PbHgTe2 [Amm2]
functional: MS-PBEl
remark: doubtful: it includes the strain energy of another functional's geometry
formation energy per atom: -0.11 eV per atom

Ca<sub>4</sub>N<sub>2</sub>HCl [R-3m], constrained to the Sr<sub>4</sub>N<sub>2</sub>HCl lattice
functional: evGW0@r2SCAN
theoretical minimum vertical band gap: 3.343 eV

VTl<sub>2</sub>I<sub>5</sub>Br [I4mm], constrained to the Cs<sub>2</sub>VI<sub>5</sub>Br lattice
functional: PBEsol+DMFT
max. long-lived d moment (PM state): 1.257 μ_B
largest instantaneous d-shell moment m<sub>inst</sub>: 1.879 μ_B
mass enhancement m*/m: 3.091

carbon diselenide [P4<sub>2</sub>/mnm], P41212 starting geometry
functional: HISS+SOC
remark: doubtful: it includes the strain energy of another functional's geometry
total energy with respect to the P42/mnm structure: -3.75 meV/atom